Relaxed structures from a DFT study of a 4-layer stack of GaSe in AbbA BccB CbbC BccB stacking; sites lettered from the bottom, anions in capitals

They can include metastable forms, forms that only their symmetry keeps from distorting, and reference structures, such as a clean host or a free molecule. Many lattices were held, and may come from another functional.

A free-standing sheet (8 Ga and 8 Se atoms), relaxed in r2SCAN+rVV10:
16
Lattice="3.2484 -1.8754 0 3.2484 1.8754 0 0 0 43" pbc="T T F"
Se 0 0 7.013
Ga 2.166 0 8.175
Ga 2.166 0 10.607
Se 0 0 11.771
Se 2.166 0 15.076
Ga 4.331 0 16.239
Ga 4.331 0 18.671
Se 2.166 0 19.834
Se 4.331 0 23.158
Ga 2.166 0 24.321
Ga 2.166 0 26.753
Se 4.331 0 27.916
Se 2.166 0 31.238
Ga 4.331 0 32.4
Ga 4.331 0 34.833
Se 2.166 0 35.996

A free-standing sheet (8 Ga and 8 Se atoms), relaxed in rev-vdW-DF2:
16
Lattice="3.2759 -1.8914 0 3.2759 1.8914 0 0 0 43" pbc="T T F"
Se 0 0 7.011
Ga 2.184 0 8.194
Ga 2.184 0 10.645
Se 0 0 11.83
Se 2.184 0 15.043
Ga 4.368 0 16.226
Ga 4.368 0 18.678
Se 2.184 0 19.862
Se 4.368 0 23.114
Ga 2.184 0 24.298
Ga 2.184 0 26.75
Se 4.368 0 27.935
Se 2.184 0 31.194
Ga 4.368 0 32.379
Ga 4.368 0 34.83
Se 2.184 0 36.013

A free-standing sheet (8 Ga and 8 Se atoms), relaxed in optB86b-vdW:
16
Lattice="3.2677 -1.8866 0 3.2677 1.8866 0 0 0 43" pbc="T T F"
Se 0 0 7.019
Ga 2.178 0 8.204
Ga 2.178 0 10.651
Se 0 0 11.838
Se 2.178 0 15.047
Ga 4.357 0 16.233
Ga 4.357 0 18.68
Se 2.178 0 19.867
Se 4.357 0 23.111
Ga 2.178 0 24.298
Ga 2.178 0 26.745
Se 4.357 0 27.932
Se 2.178 0 31.183
Ga 4.357 0 32.371
Ga 4.357 0 34.818
Se 2.178 0 36.003

A free-standing sheet (8 Ga and 8 Se atoms), relaxed in LDA:
16
Lattice="3.2099 -1.8532 0 3.2099 1.8532 0 0 0 43" pbc="T T F"
Se 0 0 7.335
Ga 2.14 0 8.501
Ga 2.14 0 10.906
Se 0 0 12.076
Se 2.14 0 15.172
Ga 4.28 0 16.341
Ga 4.28 0 18.747
Se 2.14 0 19.917
Se 4.28 0 23.059
Ga 2.14 0 24.229
Ga 2.14 0 26.635
Se 4.28 0 27.805
Se 2.14 0 30.948
Ga 4.28 0 32.118
Ga 4.28 0 34.523
Se 2.14 0 35.69
